wurtzite AlN (P63mc), Ge on Al's site next to Zr on Al's site, charge -1, spin 1/2, about Cs symmetry, nucleus: Al with 4 N at 1.85 to 1.90 Å, 3.34 Å from the atom with the most spin, mean of 2 alike
functional: r2SCAN on HSE06 geometries
²⁷Al C$_Q$: -2.29 MHz
Voronoi atomic spin population ρ: 0.007 electrons